Calculated properties

With r2SCAN, we obtain for an O vacancy near the Al2O3/4H-SiC(0001) interface (1.8 Å into the amorphous Al2O3 from interface 2, the C face, (000-1), of 4H-SiC against Al2O3, at a site bonded to 3 Al, Fermi level at the VBM of 4H-SiC, against O2 molecules) (remark: one site in one model; not checked against measurements) a ΔH_f (q = +1) of 5.64 eV, a ΔH_f (q = 0) of 6.38 eV and a ΔH_f (q = -1) of 8.37 eV.
With r2SCAN+rVV10, we obtain for the etch step F2(g) → F (on 1 In and 1 O) + F (on 2 In) (F2 breaking its F-F bond) on bare (111)-oriented bixbyite In2O3 surface (cell area 1.78 nm²) a ZPE correction to the reactant adsorption energy of 0.02 eV and a change in zero-point energy from the separated reactants to the product of 0.03 eV.
Calculations on an O atom (bonded to 1 In and 3 Zn; 3.84 Å from the defect) at interstitial H (charge +1; as a hydroxyl; nearest metals Zn at 2.5 Å, Ga at 2.6 Å, In at 2.6 Å, Zn at 2.9 Å and In at 3.1 Å) in amorphous InGaZnO4 cooled from the melt at 270 K/ps with r2SCAN (remark: such values missed their lab check; a learned potential made the glass) yield a NQCC C_Q for ¹⁷O of -1.90 MHz and an electric field gradient asymmetry parameter of 0.61.
With RPBE on r2SCAN+rVV10 geometries, we obtain for a shorted capacitor of polar (Pca21) HfO2 (001) between V(110) electrodes (8 cation planes thick, bcc V strained to fit the film, abrupt single-domain model, polarization counted from cubic fluorite) (remark: not checked against measurements) a normal component of the electric field within the film (negative if directed against the polarisation) of -1.8 MV/cm.
Calculations on an indium atom occupying a hafnium lattice site in monoclinic HfO2 (charge +1, spin 1, about C1 symmetry, nucleus: O with 3 Hf at 2.10 to 2.15 Å and 1 O at 2.32 Å, 5.04 Å from the atom with the most spin) with r2SCAN on HSE06 geometries (remark: a lower, rearranged state exists) yield a ¹⁷O C_Q of -5.06 MHz and an atomic spin population (Voronoi partitioning) of 0.329 electrons.
With PBEsol ΔSCF on r2SCAN+rVV10 geometries, we obtain for an O atom (in C5H13AlO; bonded to C and Al, and to Si of the surface) of reacted AlMe2(OiPr) (inserted into a surface Si-Si bond) on Si(100)-(2×1), with one H on each dimer atom (coverage 0.85 per nm²) (remark: not checked against measurements; other products may be lower) an O 1s core-electron binding energy shift (ΔCEBE) from O bonded to both C and Al in an isolated (CH3)2AlOCH(CH3)2 molecule of 0.74 eV.
With HSE06, we obtain for a carbon atom occupying an oxygen lattice site in α-quartz SiO2 (charge 0, spin 1, about C1 symmetry, nucleus: O with 2 Si at 1.61 to 1.62 Å, 2.78 Å from the atom with the most spin) a ¹⁷O principal hyperfine coupling constant (smallest in magnitude) of -4.81 MHz, a ¹⁷O HFC principal value A_ii (second largest in magnitude) of -5.62 MHz, an oxygen-17 hyperfine interaction tensor eigenvalue farthest from zero of -13.4 MHz and a core contribution to the ¹⁷O Fermi contact term of 2.27 MHz.
With transition-state theory on PBEsol, we obtain for a single Rh adatom at a B-type step on Rh(111) with W in every other edge site (remark: the same calculation in r2SCAN+rVV10 missed its lab check on barriers; the added element's arrangement is assumed) a step-down hop rate per path at 25 °C of 2e+06 s⁻¹, a step-down hop rate per path at 100 °C of 3.2e+07 s⁻¹, a step-down hop rate per path at 250 °C of 7.5e+08 s⁻¹ and a step-down hop rate per path at 400 °C of 4.3e+09 s⁻¹.
Calculations on the reaction Ru(acac)3(g) + 8 O3(g) → Ru(s) + 15 CO2(g) + 21/2 H2(g) (acac: acetylacetonate) with RPBE//rev-vdW-DF2 (remark: this method missed its lab check, putting depositions too far uphill) yield a reaction energy without zero-point or thermal corrections of -58.19 eV, a Gibbs reaction energy at 200 °C, all gases at 1 bar each of -69.92 eV, a Gibbs reaction energy at 300 °C, all gases at 1 bar each of -72.00 eV and a Gibbs reaction energy at 400 °C, all gases at 1 bar each of -74.10 eV.
With optB88-vdW//rev-vdW-DF2, we obtain for the reaction CH2C* + O* → CHC* + OH* on the Ir(111) surface (remark: the same calculation in rev-vdW-DF2 missed its lab check) an activation energy relative to the separately adsorbed reactants of 1.64 eV.
With rev-vdW-DF2, we obtain for the reaction ZrCl4* + SiH3* → ZrCl3* + SiH3Cl* on Si-terminated ZrSi2(021) (axes c < a < b) (remark: this method puts whole depositions too far uphill) a ΔE of reaction with adsorbates at infinite separation of 0.89 eV.
Calculations on a tungsten atom occupying a hafnium lattice site next to hydrogen at an interstitial site in HfZrO4 (space group Pc, no. 7) (atomically ordered alloy, global-minimum geometry for each charge state q) with HSE06 (remark: the supercell may bias an open shell's anisotropy; not checked against measurements) yield a variation in defect formation energy with Fermi level at the top of the valence band, charge state +1, isotropic volume change of -1.5% of -18 meV, a variation in defect formation energy with Fermi level at the top of the valence band, charge state +1, isotropic volume change of +1.5% of 14 meV, a formation enthalpy change of the defect in charge state +1 with -2% equibiaxial strain in the (001) plane, Fermi energy at the valence-band edge of -43 meV, a formation enthalpy change of the defect in charge state +1 with +2% equibiaxial strain in the (001) plane, Fermi energy at the valence-band edge of 37 meV, a change in defect formation energy at -1% strain under uniaxial stress along [100], charge state +1, Fermi level at the VBM of 11 meV and a change in defect formation energy at +1% strain under uniaxial stress along [100], charge state +1, Fermi level at the VBM of -10 meV.
With harmonic transition-state theory on optB88-vdW//rev-vdW-DF2, we obtain for the reaction C2H5* + O* → CH3CH* + OH* on the W(110) surface (remark: the same calculation in rev-vdW-DF2 missed its lab check on barriers) a 200 °C forward rate constant per site at unit coverages, log10(k/s⁻¹) of -0.9, a 300 °C forward rate constant per site at unit coverages, log10(k/s⁻¹) of 1.6, a 400 °C forward rate constant per site at unit coverages, log10(k/s⁻¹) of 3.3 and a log10 of the reverse rate constant in s⁻¹ at 300 °C, per site at unit coverages of 8.5.
With r2SCAN+rVV10, we obtain for the 7-cation-layer free-standing (11-20) slab of hexagonal wurtzite AlN (P63mc) (clean slab) (remark: not checked against measurements; the k-mesh can miss a band edge) an E_vac − E_VBM averaged over both surfaces of 6.01 eV, an EA (average of both surfaces) of 2.47 eV and a calculated E_gap (counting any surface states) of 3.54 eV.
With scalar-relativistic MP2, we obtain for the Pd–Pd pair (neutral atoms, isolated) (b = 0 trajectory on the lowest electronic state found, as a function of relative translational energy) (remark: not checked against measurements) a distance of closest approach at 1000 eV of 0.699 Å and a distance of closest approach at 3000 eV of 0.502 Å.
Calculations on a silicon vacancy defect in ScSi (space group Cmcm, no. 63) with PBEsol + transition-state theory with r2SCAN vibrations (remark: the same calculation in r2SCAN missed its lab check on diffusion in compounds; a lower path may exist) yield a lg D of the migrating defect in the [010] direction (b axis), D in cm² s⁻¹, 300 °C of -35.2.